Computed values

## La5IrGe2N (Cmc21)
r2SCAN results
mean Bader basin volume (La): 23.5 Å³
mean Bader basin volume (Ir): 33.4 Å³
mean Bader basin volume (Ge): 32.6 Å³
mean Bader basin volume (N): 16.1 Å³

## RhPdAuSn (F-43m)
r2SCAN results
mean Bader basin volume (Rh): 16.4 Å³
mean Bader basin volume (Pd): 15.9 Å³
mean Bader basin volume (Au): 17.7 Å³
mean Bader basin volume (Sn): 15.7 Å³

## monoclinic V₃O₇(OH) (P2₁/m, No. 11)
r2SCAN+rVV10 results
mean Bader basin volume (V): 6.6 Å³
mean Bader basin volume (O): 13.6 Å³
mean Bader basin volume (H): 2.5 Å³

## C11H13Br2N3Ni (P-1)
r2SCAN+rVV10 results
mean Bader basin volume (N): 11.3 Å³
mean Bader basin volume (H): 6.3 Å³
mean Bader basin volume (Ni): 11.5 Å³
mean Bader basin volume (C): 10.0 Å³
mean Bader basin volume (Br): 36.3 Å³

## monoclinic Sc₈PdAu₂ (C2/m, No. 12)
r2SCAN results
mean Bader basin volume (Sc): 14.3 Å³
mean Bader basin volume (Pd): 41.7 Å³
mean Bader basin volume (Au): 40.1 Å³

## orthorhombic CsAgCu₂I₄ (I222, No. 23)
r2SCAN+rVV10 results
mean Bader basin volume (Cs): 37.8 Å³
mean Bader basin volume (Ag): 24.4 Å³
mean Bader basin volume (Cu): 19.6 Å³
mean Bader basin volume (I): 46.3 Å³

## monoclinic (H₃O)₄(SO₄)₂·9H₂O (Cm, No. 8)
r2SCAN+rVV10 results
mean Bader basin volume (H): 1.5 Å³
mean Bader basin volume (S): 3.6 Å³
mean Bader basin volume (O): 17.9 Å³

## monoclinic Zr₈C₂N₃ (C2/m, No. 12)
r2SCAN results
mean Bader basin volume (Zr): 16.3 Å³
mean Bader basin volume (C): 15.2 Å³
mean Bader basin volume (N): 12.7 Å³

## La3Ag2Al9 (Immm)
r2SCAN results
mean Bader basin volume (La): 23.1 Å³
mean Bader basin volume (Ag): 25.3 Å³
mean Bader basin volume (Al): 19.5 Å³

## orthorhombic Zr₇In₃N₂ (Cmmm, No. 65)
r2SCAN results
mean Bader basin volume (Zr): 17.1 Å³
mean Bader basin volume (In): 28.3 Å³
mean Bader basin volume (N): 12.2 Å³

## B2 ScAg (Pm-3m)
r2SCAN results
mean Bader basin volume (Sc): 12.1 Å³
mean Bader basin volume (Ag): 27.7 Å³

## monoclinic Ni₄AuN (C2/c, No. 15)
r2SCAN results
mean Bader basin volume (Ni): 10.4 Å³
mean Bader basin volume (Au): 17.6 Å³
mean Bader basin volume (N): 7.6 Å³

## tetragonal YIr₂GaSi (P4/nmm, No. 129)
r2SCAN results
mean Bader basin volume (Y): 14.5 Å³
mean Bader basin volume (Ir): 23.8 Å³
mean Bader basin volume (Ga): 13.7 Å³
mean Bader basin volume (Si): 9.8 Å³

## AlSn4Se6 (P1)
r2SCAN+rVV10 results
mean Bader basin volume (Al): 6.0 Å³
mean Bader basin volume (Sn): 27.9 Å³
mean Bader basin volume (Se): 36.2 Å³

## tetragonal La₄Mg₃Pd (P4/mmm, No. 123)
r2SCAN results
mean Bader basin volume (La): 29.8 Å³
mean Bader basin volume (Mg): 28.8 Å³
mean Bader basin volume (Pd): 31.2 Å³

## tetragonal MnCoGe₄ (I4/m, No. 87)
r2SCAN results
mean Bader basin volume (Mn): 11.7 Å³
mean Bader basin volume (Co): 11.9 Å³
mean Bader basin volume (Ge): 16.8 Å³